DFT results

Calculations on the reaction AlEt3 → C6H14Al* + H* (by C-H scission; AlEt3 = triethylaluminium) at a full inhibitor layer of butanethiol (bound by BuSH → C4H9S* + ½ H2; 6.1 per nm²) on clean copper (111) surface (1.48 nm² cell, gas at 10 Pa) with transition-state theory on rev-vdW-DF2//r2SCAN+rVV10 (remark: not checked against measurements; a surface atom is drawn up, over an unknown barrier; from a constrained structure, not a true saddle; the final products' energy is unknown; with estimated vibrations) yield a log10 of the net rate per site in s⁻¹, ignoring competing reactions (150 °C) of -30.6, a log10 of the net rate per site in s⁻¹, ignoring competing reactions (250 °C) of -25.0 and a log10 of the net rate per site in s⁻¹, ignoring competing reactions (350 °C) of -21.1.